Calculations on ReY₂C₂ (space group Pnma) (r2SCAN structure, axes b < a < c) with r²SCAN yield an areal ballistic conductance for transport normal to the (001) plane of 0.230 ×10¹⁵ S/m², an areal ballistic conductance for transport normal to the (100) plane of 0.346 ×10¹⁵ S/m², an areal ballistic conductance for transport normal to the (010) plane of 0.244 ×10¹⁵ S/m², an areal ballistic conductance for transport normal to the (110) plane of 0.311 ×10¹⁵ S/m², an areal ballistic conductance for transport normal to the (101) plane of 0.308 ×10¹⁵ S/m² and an areal ballistic conductance for transport normal to the (011) plane of 0.267 ×10¹⁵ S/m². Calculations on Tl₂Au (space group I4/mcm) (r2SCAN structure) with LAK yield an areal ballistic conductance for transport normal to the (001) plane of 0.393 ×10¹⁵ S/m², an areal ballistic conductance for transport normal to the (100) plane of 0.434 ×10¹⁵ S/m², an areal ballistic conductance for transport normal to the (110) plane of 0.435 ×10¹⁵ S/m², an areal ballistic conductance for transport normal to the (101) plane of 0.400 ×10¹⁵ S/m² and an areal ballistic conductance for transport normal to the (111) plane of 0.411 ×10¹⁵ S/m². With r2SCAN + SOC, we obtain for C15 Pt₂Ca (r2SCAN structure) an areal ballistic conductance for transport normal to the (001) plane of 0.589 ×10¹⁵ S/m², an areal ballistic conductance for transport normal to the (110) plane of 0.604 ×10¹⁵ S/m² and an areal ballistic conductance for transport normal to the (111) plane of 0.575 ×10¹⁵ S/m². Calculations on B19 IrMo with r²SCAN (remark: not checked against measurements) yield an areal ballistic conductance for transport normal to the (001) plane of 0.894 ×10¹⁵ S/m², an areal ballistic conductance for transport normal to the (100) plane of 1.11 ×10¹⁵ S/m², an areal ballistic conductance for transport normal to the (010) plane of 1.14 ×10¹⁵ S/m², an areal ballistic conductance for transport normal to the (110) plane of 1.18 ×10¹⁵ S/m², an areal ballistic conductance for transport normal to the (101) plane of 1.05 ×10¹⁵ S/m² and an areal ballistic conductance for transport normal to the (011) plane of 1.11 ×10¹⁵ S/m². Calculations on Ir₃YB₂ (space group P6/mmm) (r2SCAN structure) with r²SCAN yield an areal ballistic conductance for transport normal to the (0001) plane of 0.661 ×10¹⁵ S/m², an areal ballistic conductance for transport normal to the (101̄0) plane of 0.343 ×10¹⁵ S/m², an areal ballistic conductance for transport normal to the (112̄0) plane of 0.345 ×10¹⁵ S/m² and an areal ballistic conductance for transport normal to the (101̄1) plane of 0.601 ×10¹⁵ S/m². Calculations on rock-salt ZrAs (r2SCAN structure) with r²SCAN (remark: the lattice has imaginary phonons at 295 K in one or more functionals) yield an areal ballistic conductance for transport normal to the (001) plane of 0.639 ×10¹⁵ S/m², an areal ballistic conductance for transport normal to the (110) plane of 0.732 ×10¹⁵ S/m² and an areal ballistic conductance for transport normal to the (111) plane of 0.777 ×10¹⁵ S/m². With LAK, we obtain for Bi₃Ba (space group Pm3̄m) (r2SCAN structure) (remark: without dispersion, so weakly bound layers or chains may lie too far apart; the lattice has imaginary phonons at 295 K in one or more functionals) an areal ballistic conductance for transport normal to the (001) plane of 0.558 ×10¹⁵ S/m², an areal ballistic conductance for transport normal to the (110) plane of 0.551 ×10¹⁵ S/m² and an areal ballistic conductance for transport normal to the (111) plane of 0.563 ×10¹⁵ S/m². Calculations on B2 YAu (space group Pm-3m) (r2SCAN structure) with HSE yield an areal ballistic conductance for transport normal to the (001) plane of 0.566 ×10¹⁵ S/m², an areal ballistic conductance for transport normal to the (110) plane of 0.628 ×10¹⁵ S/m² and an areal ballistic conductance for transport normal to the (111) plane of 0.646 ×10¹⁵ S/m².